Q: What does DFT (r2SCAN) give for Y2O2Te (yttrium oxytelluride) (space group I4/mmm, #139) (+2% biaxial strain parallel to (110)) (remark: without LO-TO splitting)?
A: The ω_max(Γ) is 522 cm^-1.

Q: What does DFT-PBEsol give for Ag2GeS2Te (space group Imm2, #44) (+3% [001]/[100] shear strain)?
A: The strain energy is 1.298 meV per atom and the tangential stress is 0.570 GPa.

Q: What does optB88-vdW give for PdSn3 (space group Pmmn, #59) ((001) in-plane biaxial strain of +1%, no out-of-plane cell relaxation) (remark: doubtful: the k-mesh, or the interpolation on it, may be too coarse)?
A: The electronic density of states near the Fermi level (within about 0.2 eV) is 0.471 states/eV per atom.

Q: What does DFT-PBEsol give for Cs2TaOBr5 (space group I4mm, #107)?
A: The formation enthalpy is -1.75 eV/atom.

Q: What does SevenNet-0 (machine-learned potential) give for FeNiGa2 (space group P4/mmm)?
A: The volume per atom is 12.3 Å³/atom.

Q: What does mBEEF give for beta-CuCNS (space group P6_3mc, #186) (uniaxial ε_[11-20] = -4.5%, ε⊥ = 0)?
A: The hole eff. mass (directional harmonic avg.) is 0.930 m_e.

Task: estimate the hybrid DFT (HSE06) result for C4H7BrINS2 (space group Cc).
Answer: calculated smallest direct gap 3.658 eV and hole eff. mass (directional harmonic avg.) 6.782 m_e

Task: estimate the HSEsol result for ZnLuAlSe4 (space group I-4, #82) (at 1 gigapascals).
Answer: calculated energy gap 2.75 eV